Task: estimate the derived from AMSET without the carriers' screening of phonons (r²SCAN's bands fitted to HSE06's, with spin-orbit coupling), and from the phonons' Boltzmann equation (r²SCAN+rVV10) result for InTlSe₂ (#140).
Answer: peak n-type ZT at room temperature with the calculated lattice thermal conductivity 0.07

Q: What does r²SCAN+D4 give for AuSe (C2/m)?
A: The magnetic moment is 0.00 μB per atom.